Computed values

GaAs(100)-(2×2), ending in As dimers with one H each, band of the As-H stretch of AsH bonded to As and two Ga (4 modes per cell), A_cell = 1.3 nm² by PBEsol (remark: not checked against measurements; rough, from few k-points) → IR intensity per cell summed over both in-plane directions 48 km/mol
adsorbed CO₂ on amorphous InGaZnO₄ at an OH coverage of 6.9 groups per nm², intact molecule, surface coverage 0.86 nm^-2 by rev-vdW-DF2//r²SCAN+rVV10 (remark: not checked against measurements; one small patch, and a learned potential made the glass; the surface is metastable, as it has a lower form; at best metastable, as a reacted form is lower in r2SCAN+rVV10; a bond of the surface opens) → adsorbate binding energy Eb (more negative = stronger binding) -0.63 eV
the reaction CO* → C* + O* on Al/Co-terminated CoAl(110) by rev-vdW-DF2 → carbon-oxygen distance in the activated complex (bond being broken) 1.75 Å, absolute value of the transition-state imaginary frequency, frozen slab 474 cm-1, transition-state net Bader charge of the adsorbate -1.87 e, ZPVE correction to the forward barrier height -0.07 eV
IrSi in Pnma, C trapped at a vacancy of Si, C next to 4 Ir by RPBE on rescaled r²SCAN geometries (remark: not checked against measurements) → binding energy of interstitial carbon to the vacancy excluding ZPE (positive for attraction) 1.68 eV, C–vacancy binding energy (relative to interstitial C, positive for attraction, with r2SCAN ZPE correction) 1.70 eV
diamond cubic Si, In-vacancy complex, charge -2, spin 1/2, about C2h symmetry, nucleus: Si with 3 Si at 2.34 to 2.39 Å and 1 In at 2.83 Å, with the most spin, mean of 4 alike by DD-PBE0 on HSE06 geometries (remark: the isotropic part lacks core polarization) → Si-29 contact hyperfine constant -149 MHz, anisotropic ²⁹Si hyperfine constant b (A∥ = a + 2b) -15.6 MHz
(0001) surface of β-Si₃N₄ with NH₂ and NH coverages of 6.0 and 6.0 nm⁻², C atom (in C9H17N2Zr; bonded to H, 2 C and Zr; one of 5 alike) of the adsorbed product of the step N-H* + ZrCp(NMe2)3 → N-Zr(C5H5)(NMe2)2* + HNMe2, surface coverage 0.67 nm⁻² by r²SCAN+rVV10 (remark: the product may have lower forms) → r(C-H) 1.08 Å, bonded C–C distance 1.41 Å, r(C-Zr) 2.54 Å, height above the topmost non-hydrogen atom of the adsorbate-free surface 3.7 Å
surface reaction CH₂CHCHCHO(ads) + O(ads) → CH₂CHCHCO(ads) + OH(ads) on Rh(111) by optB88-vdW//rev-vdW-DF2 (remark: not checked against measurements) → ΔrE for separately adsorbed species 0.04 eV
hydrogenated amorphous silicon carbonitride (a-SiCN:H, 21 at.% H, Si₄₆N₃₂C₂₆H₂₈ cell), one Ne atom by r²SCAN+rVV10 (remark: not checked against measurements; the glass is a bond-switching model; in some cells counted from a lower form of the glass) → solution energy at the most stable site (relative to the free gas, negative if bound, median of 5 cells) -0.15 eV, ZPE-corrected solution energy at the most stable site (relative to the free gas, negative if bound, median of 5 cells) -0.14 eV
bare Cu(111), ordered monolayer of the thiol C11H24OS (R-SH → RS* + ½ H2, R = 11-hydroxyundecyl), 5.21 molecules per nm², 2 per cell by BEEF-vdW on rev-vdW-DF2 geometries (remark: this kind of calculation missed its lab check; without the metal adatoms that real thiolates bind; such changes were mostly too negative) → work function difference (coated minus uncoated) -0.01 eV
ZrCl4 adsorbed on hydroxylated hexagonal La2O3(0001), with 10.0 OH per nm², coverage 0.83 per nm², intact by r²SCAN+rVV10 (remark: one of several forms of this termination; the surface is metastable, as it has a lower form; a bond of the surface opens) → surface deformation energy 2.74 eV, deformation energy of the adsorbate 2.12 eV, interaction energy of the strained adsorbate and surface in the distortion/interaction analysis -8.74 eV, nonlocal dispersion contribution to the adsorption energy -0.58 eV, ΔE_ZPE on adsorption 0.02 eV, highest normal-mode wavenumber of the adsorbate in the harmonic approximation 336 cm-1
2×1-reconstructed clean Si(001), reaction Ge2H6(g) → Ge2H5* + H* (dissociative adsorption; Ge2H5 goes to the Ge atom and H to the Si atom) at the two atoms of one dimer (bare Si and bare Ge), lateral cell area of 2.36 nm² by RPBE//r²SCAN+rVV10 (remark: not checked against measurements) → adsorption energy prior to reaction, negative for binding 0.03 eV, reaction energy with the separated reactants as the zero of energy, to the product -1.45 eV
bare C54-phase TiSi₂(001), reaction BuPO3H2 → O2P(OH)Bu* + H* (by O-H scission; BuPO3H2 = butylphosphonic acid), slab cell with a surface area of 1.57 nm² by rev-vdW-DF2//r²SCAN+rVV10 (remark: r2SCAN+rVV10 missed its lab check on barriers; the slab has a lower form) → transition-state energy relative to the adsorbed state 0.58 eV, transition-state energy referenced to the reactants at infinite separation -1.79 eV
gas-phase dissociative ionization e⁻ + AlH2(vinyl) → AlH2 + C2H3⁺ + 2 e⁻ by CCSD(T)//ωB97X-D3(BJ) (remark: not checked against measurements) → thermodynamic threshold energy at 0 K 12.52 eV
PtAl₂ in No. 225, CaF2 prototype, tensile axis ∥ [111], all other σij = 0 by PBEsol (remark: the same calculation in r2SCAN missed its lab check; in r2SCAN an instability sets in before the peak) → tensile σ_ideal (first true-stress peak) 17.3 GPa
the gas-phase ion-pair formation e⁻ + AlCl2(SMe) → AlCl(SMe)⁺ + Cl⁻ + e⁻ by r²SCAN-D4//ωB97X-D3(BJ) (remark: not checked against measurements) → thermodynamic threshold energy at 0 K 8.70 eV
added Li atom in a-CaMgSi₂O₆, q = +1, mean over supercells by RPA on r²SCAN's orbitals (remark: not checked against measurements; a learned potential made the glass; from 1 of 2 cells) → shift relative to r2SCAN in the migration barrier over 10 Å from the lowest site 0.00 eV
clean (110) facet of Mo, reaction MoCp2H2 → MoH(C5H5)2* + H* (MoCp2H2 = bis(cyclopentadienyl)dihydridomolybdenum) at a full inhibitor layer of aniline (bound by aniline → C6H6N* + ½ H2; 2.6 per nm²), surface cell area 1.54 nm², p = 10 Pa by transition-state theory on r²SCAN+rVV10 (remark: not checked against measurements; a spectator ligand has slipped on or left its metal; assumes that the H is carried off; from a constrained structure, not a true saddle; the inhibitors move aside, over an unknown barrier; with estimated vibrations) → log₁₀ of the net reaction rate per surface site (s⁻¹) at 150 °C, side reactions ignored -25.9, log₁₀ of the net reaction rate per surface site (s⁻¹) at 250 °C, side reactions ignored -21.3, log₁₀ of the net reaction rate per surface site (s⁻¹) at 350 °C, side reactions ignored -18.1
InSb in No. 216, He interstitial at the (111) ISF, 0 charge state, referenced to its preferred site in the bulk by r²SCAN (VASP) (remark: not checked against measurements) → site energy E_site for a position adjacent to 3 In and 3 Sb, offset 2.0 Å from the middle of the fault toward the anion-polar face -0.106 eV, relative defect energy ΔE at a site neighbouring 4 Sb, 9.0 Å from the fault mid-plane on the anion-face side 0.105 eV
non-crystalline SiO₂ with 4.1 surface OH groups per square nanometer, reaction AlMe2(OiPr) → AlC4H10O* + CH3* (AlMe2(OiPr) = isopropoxodimethylaluminium), slab cell with a surface area of 1.45 nm² by HSE06-D3(BJ)//r²SCAN+rVV10 (remark: r2SCAN+rVV10 missed its lab check on barriers; one patch of a glass that a learned potential made; the slab has a lower form) → transition-state energy referenced to the reactants at infinite separation 1.81 eV
gaseous VO(NH2), name: amidooxovanadium by ωB97M-V//ωB97X-D3(BJ) (remark: spin-contaminated) → V 3d contribution to the orbital from which the electron is removed in vertical ionisation 74 %, N 2p contribution to the orbital from which the electron is removed in vertical ionisation 19 %, RMS radius of the orbital vacated by vertical ionization 1.3 Å
hydroxylated α-Al₂O₃(0001) with a bridging OH density of 15.3 nm⁻², band of the umbrella of CH3 bonded to Si (2 modes per cell) at the reacting site after the step O-H* + SiMe2(NMe2)2 → O-SiMe2(NMe2)* + HNMe2, A_cell = 1.4 nm² by rev-vdW-DF2 (remark: such values missed their lab check in r2SCAN+rVV10; the product may have lower forms) → harmonic vibrational frequency (intensity-weighted average) 1218 cm-1
BaHg₂Tl₂ in No. 136, cell and coordinates from the r²SCAN meta-GGA by r²SCAN + SOC + Boltzmann transport with a constant mean free path (remark: not checked against measurements) → [ρ(B) − ρ(0)]/ρ(0) (orbital, B ⊥ J, mean of three axes, Bλ = 100 T nm) 4.2 %, [ρ(B) − ρ(0)]/ρ(0) (orbital, B ⊥ J, mean of three axes, Bλ = 1000 T nm) 64 %, longitudinal orbital MR (three-axis average, field × mean free path = 100 T nm) 1.3 %, longitudinal orbital MR (three-axis average, field × mean free path = 1000 T nm) 18 %
non-crystalline In–Ga–Zn oxide with [In]:[Ga]:[Zn] = 2:1:1, Zn atom (neighbours O at 1.95, 1.99 and 2.07 Å; H at 1.61 Å; nearest metal Zn at 2.79 Å; 1.61 Å from the defect) at interstitial H (charge -1; as H on metal; nearest metals Zn at 1.6 Å, In at 2.1 Å, Ga at 2.7 Å, Zn at 2.8 Å and In at 3.2 Å) by HSE06 on r²SCAN geometries (remark: such values missed their lab check; a learned potential made the glass; usually not the lowest form at this charge) → ⁶⁷Zn quadrupole coupling C_Q (eQV_zz/h) 23.5 MHz, electric-field-gradient (EFG) asymmetry η 0.18
Cl on S's site in free-standing monolayer MoS2 (2H) under 2% biaxial compression by HSE06 (remark: such sites, shapes and spins missed their lab check) → Cl–Mo bond length to the nearest neighbor (q = -1) 2.51 Å, atomic charge of Cl by Bader partitioning, total charge -1 -0.58 e
O in place of one Mo atom 4.6 Å below the Mo/Si-terminated tetragonal MoSi2(110) surface, O relaxes off the site by BEEF-vdW on rescaled rev-vdW-DF2 geometries (remark: the same calculation in rev-vdW-DF2 missed its lab check on pure metals) → O_Mo defect formation energy with chemical potentials from gas-phase H₂O minus H₂ for O and the elemental solid for Mo 4.16 eV
Au at the Cu(111)/β-Si₃N₄(0001) coincidence interface, solute occupying the most compressed Cu site, one per 0.50 nm², surface cells matched 9:1, rotated by 0°, Si₃N₄ strained -0.3% and -0.3% by r²SCAN (remark: not checked against measurements; an idealized interface, with no sites tried inside the Si3N4) → impurity segregation energy with respect to the substitutional position in bulk Cu (negative = attractive) -0.05 eV
β-ZrF₄(100) surface, ligand transfer F* + AlCl(CH3)2 → Cl* + AlF(CH3)2, which hands Cl to a top Zr atom (originally bonded to 6 F; already with 1 Cl in place of as many F), A = 1.54 nm² per surface cell by r²SCAN+rVV10 → Cl-Zr separation at the saddle point (bond formed in the reaction) 2.42 Å, Al-F separation at the saddle point (bond formed in the reaction) 1.84 Å, r(Al-Cl) at the TS, bond broken 2.84 Å, lower bound on the barrier's imaginary frequency along the reaction coordinate at the transition state 84 cm-1
KNb₄O₅F in No. 123, cell and coordinates from the r²SCAN meta-GGA by PBEsol → specific Sharvin conductance, (001) plane 0.0957 ×10¹⁵ S/m², specific Sharvin conductance, (100) plane 0.306 ×10¹⁵ S/m², specific Sharvin conductance, (110) plane 0.275 ×10¹⁵ S/m², specific Sharvin conductance, (101) plane 0.276 ×10¹⁵ S/m², specific Sharvin conductance, (111) plane 0.266 ×10¹⁵ S/m²
one Sb atom on free-standing pristine monolayer 1T-HfS2 by r²SCAN+rVV10 (remark: not checked against measurements; may not be converged) → out-of-plane migration barrier through the layer from the landing site 3.79 eV
Si/Ti co-substituted Pca2₁ HfO₂ (Si on 3.12% of cation sites, Ti on 3.12% of cation sites), σ = 0, Hf₃₀SiTiO₆₄ SQS (one configuration), monodomain, direction 1 = longest axis, direction 3 = +P defined from the fluorite structure by HSE06 (remark: not checked against measurements) → piezo coefficient d33 -2.9 pm/V, piezo coefficient d31 -10.2 pm/V, piezo coefficient d32 -0.7 pm/V, piezo coefficient d15 -12.1 pm/V, piezo coefficient d24 6.1 pm/V, piezoelectric strain coefficient d33,f of a laterally clamped film, along c -4.75 pm/V
CaNi₂Ge₂ in No. 139 by PBEsol + Boltzmann transport (remark: the same calculation in r2SCAN missed its lab check) → ρa(673 K), phonon-limited 43.2 μΩ-cm, ρph along the c axis at 673 K 36.0 μΩ-cm, direction-averaged phonon-limited resistivity at 673 K 40.5 μΩ-cm
the Σ3 (774)/(558)[1-10] asymmetric tilt grain boundary in bcc W by r²SCAN (remark: this method missed its lab check) → grain boundary energy (γgb) 2.517 J/m^2, Vxs/A 0.33 Å